First-principles data

rearranged form of bare monoclinic HfO2(001), then modified (added HCl: 8.5 per nm²), recoil ejection of HCl from the surface, centre-of-mass kick of HCl away from the surface along its normal, HCl not covalently bonded, Cl uppermost, 1.06 nm² cell, 0 K by r2SCAN (remark: not checked against measurements) => frozen-atom removal energy (to take neutral HCl far away with every atom frozen) 0.15 eV
initially clean asymmetric-dimer Si(100)-p(2×2) with H added to a coverage of 13.5 × 10¹⁴ atoms/cm², recoil ejection of H from the surface, momentum imparted along the outward normal to the topmost atom, H, held to the surface by 1 H-Si bond, 1.18 nm² surface cell at 0 K by PBEsol on r2SCAN geometries (remark: the same calculation in r2SCAN missed its lab check on differences between elements' cohesive energies) => frozen-atom removal energy (to take neutral H far away with every atom frozen) 3.85 eV